Simulation summary

## (2×2)-O/Ru(0001) (0.25 ML, hcp hollow), surface Ru atom (bonded to H and 9 Ru; 1.2 Å below the adsorbate-free surface's top heavy atom; one of 2 alike) beside reacted GaEt3 (split into C4H10Ga (on Ru) and C2H5 (on Ru)), surface coverage 0.99 nm⁻²
PBEsol ΔSCF on r²SCAN+rVV10 geometries results
remark: its lab check passed, but had no case like this; other products may be lower
core-level Ru 3d5/2 binding energy (from the Fermi level, calibrated to one measured line): 279.63 eV
core-level Ru 3d5/2 binding-energy shift (relative to the substrate's own line): -0.37 eV

## clean (110) surface of RuAl, surface Ru atom (bonded to H, 6 Al and 4 Ru, and to C of the adsorbate; 0.1 Å above the adsorbate-free surface's top heavy atom; one of 2 alike) beside reacted GaMe3 (split into CH3Ga (on Ru), CH3 (on Ru) and CH3 (on Al and Ru)), surface coverage 1.00 nm⁻²
PBEsol ΔSCF on r²SCAN+rVV10 geometries results
remark: its lab check passed, but had no case like this; its calibration, in a metal, may not carry over; other products may be lower
core-level Ru 3d5/2 binding energy (from the Fermi level, calibrated to one measured line): 278.78 eV